formula	space group	system	method	remark	result
one Nb atom on freestanding graphene with a single C vacancy surrounded by 3 substitutional N atoms in place of its rim atoms	-	-	rev-vdW-DF2 on r2SCAN+rVV10 geometries	the same calculation in r2SCAN+rVV10 missed its lab check; the saddle is unconfirmed	transition-state energy for penetration relative to the free atom -4.04 eV; relative energy of the pass-through transition state (zero: adatom on pristine sheet) -2.57 eV
gas-phase reaction SrEt2 → SrEt + Et	-	-	ωB97M-V//PBE0-D3(BJ)	not checked against measurements	DH_298 (bond dissociation enthalpy) 179.2 kJ mol⁻¹; reaction Gibbs free energy at 298 K and 1 bar 130 kJ mol⁻¹; reaction Gibbs free energy at 500 K and 1 bar 95 kJ mol⁻¹; reaction Gibbs free energy at 700 K and 1 bar 60 kJ mol⁻¹
reaction Ru(chd)(CO)* → Ru(CO)* + chd* on Ru(10-15)	-	chd: 1,3-cyclohexadiene	RPBE//rev-vdW-DF2	-	forward barrier Ea,fwd, referenced to the adsorbed reactant 0.55 eV
amorphous mixed oxide of indium, gallium and zinc in the atomic proportions 3:1:2	-	H atom (neighbours In at 1.96 Å (which has 5 O), In at 2.00 Å (5 O); nearest O at 2.73 and 2.89 Å) at an O vacancy holding one H (charge -1; as H on metal; the missing O was bonded to 3 In; nearest metals In at 1.5 Å, In at 2.2 Å, Ga at 2.5 Å, In at 2.7 Å and In at 3.5 Å)	HSE06 on r2SCAN geometries	such values missed their lab check, which had only other elements; a learned potential made the glass; it may ionize in a larger cell; metals trap two of the electrons, and in HSE06 such forms are almost never as stable as charge +1; includes a lasting rearrangement of the glass	²H C_Q 0.054 MHz; EFG asymmetry parameter η 0.12
amorphous mixed oxide of indium, gallium and zinc in the atomic proportions 4:2:3	-	O atom (neighbours Zn at 1.95 Å (which has 5 O), In at 2.14 Å (5 O), In at 2.26 Å (5 O), In at 2.28 Å (5 O)), defect-free, quenched sample 3, 1 eV broadening, energy scale calibrated to ZnO's measured peak	r2SCAN with half a core hole	not checked against measurements; a learned potential made the glass	X-ray absorption cross-section σ at O K-edge peak 1 of 4 1.16 Mb; X-ray absorption cross-section σ at the 2nd of 4 O K-edge peaks 1.01 Mb; maximum cross-section of the 3rd of 4 peaks in the O K-edge absorption spectrum 0.58 Mb; O K-edge NEXAFS peak height (absolute cross section, 4th of 4 peaks) 0.45 Mb
a-In-Ga-O (cation ratio In:Ga = 1:1)	-	In atom (bonded to 5 O; 3.17 Å from the defect) at interstitial H (charge -1; as a hydroxyl; nearest metals Ga at 2.5 Å, In at 2.6 Å, Ga at 2.8 Å, In at 3.2 Å and In at 3.3 Å)	LAK on r2SCAN geometries	such values missed their lab check, which had only other elements; a learned potential made the glass; metals trap two of the electrons, and in HSE06 such forms are almost never as stable as charge +1	QCC C_Q for In-115 -186 MHz
ZrO2 (polar orthorhombic Pca2₁) doped with La on 6.25% of the cation sublattice and charge-balanced by vacancies on 1.56% of O sites	-	(001) film at -1% biaxial strain, one quasi-random Zr30La2O63 cell	HSE06 on r2SCAN+rVV10 geometries	not checked against measurements	calculated bandgap (counting any defect levels) 4.94 eV
amorphous mixed oxide of indium, gallium and zinc in the atomic proportions 2:2:1	-	O atom (bonded to 1 In and 2 Ga; 3.45 Å from the defect) at interstitial H (charge +1; as a hydroxyl; nearest metals Ga at 2.3 Å, Ga at 2.3 Å, Zn at 2.4 Å, Zn at 2.5 Å and In at 2.6 Å)	DFT (r2SCAN)	not checked against measurements; a learned potential made the glass; includes a lasting rearrangement of the glass; without the cell's charged background, about 0.2 eV higher per unit of positive charge; with the core hole its sign may differ	initial-state O 1s binding energy relative to the average for oxygen in the defect-free film -0.02 eV; initial-state O 1s core-level binding energy shift relative to the same atom in the defect-free structure -0.15 eV
sublimation 1/2 In2(mmp)2(Me)4(s) → InC7H17O2(g)	-	molecular crystal, space group P21/c, 2 formula units per primitive cell	r2SCAN+rVV10//rev-vdW-DF2	the same calculation in rev-vdW-DF2 missed its lab check on differences between like compounds	electronic sublimation energy (no vibrational corrections) 156.3 kJ mol⁻¹; estimated sublimation enthalpy ΔH_sub at 298 K (static ΔE_sub − 2RT) 151.3 kJ mol⁻¹
the gas-phase dissociation TeCl(OiPr)⁻ → TeCl⁻ + OiPr	-	-	ωB97M-V//ωB97X-D3(BJ)	not checked against measurements	dissociation energy at 0 K 1.91 eV
SiF2 on an initially clean (110) surface of NiAl	-	coverage 1.08 per nm², intact	rev-vdW-DF2	-	minimum Si-Ni distance between adsorbate Si and surface Ni 2.25 Å
alpha-quartz SiO2	P3221	As on Si's site next to F on O's site, charge -1, spin 1/2, about C1 symmetry, nucleus: O with 1 Si at 1.58 Å and 1 As at 1.90 Å, part of the defect, 1.9 Å from the atom with the most spin	DD-PBE0 on HSE06 geometries	this charge is never the stable one	a_iso(¹⁷O) -27.6 MHz; ¹⁷O anisotropic HFCC A_aniso (A∥ = A_iso + 2A_aniso) -12.0 MHz; e²qQ/h for ¹⁷O -3.88 MHz; spin density integrated over the atom's Voronoi cell 0.074 electrons
bare Mo(110) surface versus an amorphous Si3N4 surface with 4.3 NH2 per nm² and 4.3 NH per nm²	-	initial uptake of MoCl5 after the inhibitor 1-hexyne (100 Pa; a layer with a one-molecule gap in each cell wherever it stays), precursor at 10 Pa	transition-state theory on rev-vdW-DF2//r2SCAN+rVV10 (no better than guessing on published processes)	this method missed its lab check on sticking probabilities; first steps on ideal surfaces, not a film's selectivity; one patch of a glass that a learned potential made; the limits are for a further step that takes 1 s or no time; the slab has a lower form; this approach missed its lab check on selectivity; uptake on Mo(110) is rough; uptake on Si3N4 may be too high	lower bound on log10 of the ratio of uptake rates, Mo(110) to Si3N4, at 550 °C -6.9; upper limit of log10(R_Mo(110)/R_Si3N4) for uptake at 550 °C -2.9
Al(CH3CH(CH2)CH3)2 + RhCl(CO)2 → Al(CH3CH(CH2)CH3)2Cl + Rh(CO)2 (all species adsorbed, RhAl(110), Al/Rh termination)	-	-	harmonic transition-state theory on RPBE//rev-vdW-DF2	-	log10 of the forward reaction rate per site in s⁻¹ at unit coverages and 200 °C 7.7; log10 of the forward reaction rate per site in s⁻¹ at unit coverages and 300 °C 8.5; log10 of the forward reaction rate per site in s⁻¹ at unit coverages and 400 °C 9.1
interstitial hydrogen in amorphous InGaZnO4 quenched at 3 K/ps	-	mean over 3 sites with 1 In + 1 Zn around the hydroxyl's O, Fermi level at the conduction band minimum, against ½H2	hybrid DFT (HSE06)	a learned potential made the glass; not checked against measurements	formation energy in charge state +1 -0.82 eV
SiBr3Cl(ads) on TaSi2(10-12) with Si termination	-	-	optB88-vdW//rev-vdW-DF2	the same calculation in rev-vdW-DF2 missed its lab check on binding energies	harmonic free energy of adsorption at 10 Pa and 200 °C 0.68 eV; harmonic free energy of adsorption at 10 Pa and 300 °C 0.94 eV; harmonic free energy of adsorption at 10 Pa and 400 °C 1.19 eV